formula & space group & case & method & result \\
\hline
tetragonal ordered PbHf$_{0.5}$Ti$_{0.5}$O$_3$ & P4mm & - & GGA-PBE & unit-cell edge length a 5.684 Å; crystallographic density D$_x$ 8.805 g/cm3; average nearest-neighbor distance ⟨d$_{NN}$⟩ 2.058 Å; minimum first-shell coordination distance d$_{min}$ of O 1.760 Å; longest O bond length in the first coordination shell 2.086 Å \\
SnGe2SiO8 & Cmm2 & +1% biaxial strain in the (001) plane & vdW-DF-cx & computed E$_{gap}$ 1.08 eV \\
InTeI & - & two-dimensional crystal, +0.75% uniaxial strain along a shortest lattice vector & HSE06@PBE & computed smallest direct gap 2.718 eV \\
monoclinic AgCuPdSn & Pm & +2.4% biaxial strain in the (100) plane & SevenNet-0 (machine-learned potential) & elastic strain energy 5.146 meV per atom; avg. in-plane stress (+ = tension) 2.011 GPa \\